{"formula": "La2(SO4)3", "sg": "C2/c", "case": "(100) surface, ending in half a plane of O over S", "xc": "r²SCAN", "E − E_VBM of occupied surface states [eV]": 0.57, "surface LUMO depth below the bulk conduction band minimum [eV]": 0.11, "average surface stress (fxx + fyy)/2 (positive in tension) [N/m]": 2.1}